Computed values

| Crystal | Space group | System | Functional | Remark | Result |
|---|---|---|---|---|---|
| ErThRh2Ga4 | Amm2 | - | r2SCAN | - | mass per unit volume 9.95 g/cm³; energy relative to the most stable decomposition products 45 meV per atom; N(E_F) 0.53 per eV per atom |
| WSe2: monolayer WSe2 with 2 Nb added, and 1 Se and 2 W removed, structure b3330d | - | - | Our DFT code (PBEsol) | - | E_rel (start = 0) -0.08 eV |
| 0.6-µm-thick GaP layer doped at 1 × 10¹⁵ cm⁻³ | - | - | VASP (mBJ) | an upper limit | decimal logarithm of the current density due to tunnelling at breakdown -20 A/cm² |
| CaTh3Ni4(001) surface | Pmmn | spin-unpolarized | r2SCAN+rVV10 | - | surface energy σ 0.63 J m-2 |